Calculated properties

Task: estimate the DFT-r2SCAN result for hexagonal ordered In0.25Al0.75Te in No. 186.
Answer: bulk modulus B 17 GPa

Q: What does DFT-r2SCAN give for dysprosium aluminate perovskite?
A: The bulk modulus B is 213 GPa.

Task: estimate the DFT-r2SCAN result for tetragonal BaFe2Si2 in No. 139.
Answer: bulk modulus B 53 GPa

Q: What does DFT-r2SCAN give for ZnGa3ON3 in P1?
A: The bulk modulus B is 180 GPa.

Q: What does r2SCAN+U give for rhombohedral Tl2Ni3F8 in No. 166?
A: The bulk modulus B is 31 GPa.

Q: What does r2SCAN+rVV10 give for rhombohedral TlNdTe2 in No. 166?
A: The bulk modulus B is 34 GPa.

Task: estimate the r2SCAN+rVV10 result for tetragonal Pd(BF4)F in No. 85.
Answer: bulk modulus B 44 GPa

Q: What does DFT-r2SCAN give for monoclinic Ca2Ni6As5 in No. 12?
A: The bulk modulus B is 97 GPa.

Task: estimate the DFT-r2SCAN result for triclinic FeGa8(BF3)(BF4)7 in No. 1.
Answer: bulk modulus B 9 GPa

Task: estimate the DFT-r2SCAN result for β-CoGa.
Answer: bulk modulus B 186 GPa

Task: estimate the DFT-r2SCAN result for cubic Laves phase lanthanum dialuminide in No. 227.
Answer: bulk modulus B 70 GPa
Experimentally, it has a bulk modulus of 69 GPa.

Task: estimate the DFT-r2SCAN result for tetragonal Sr3CaMn2O8 in No. 99.
Answer: bulk modulus B 143 GPa